DFT results

At the r2SCAN+rVV10 level, Ba3BrGaS4 (Pnma) shows a mean Bader effective charge Q_B of Ba of 1.51 e, a mean Bader effective charge Q_B of Ga of 1.27 e, a mean Bader effective charge Q_B of S of -1.25 e and a mean Bader effective charge Q_B of Br of -0.80 e.
According to r2SCAN+rVV10, AgCl4Fr5 (I4/mmm) has a mean Bader effective charge Q_B of Fr of 0.83 e, a mean Bader effective charge Q_B of Ag of -0.68 e and a mean Bader effective charge Q_B of Cl of -0.87 e.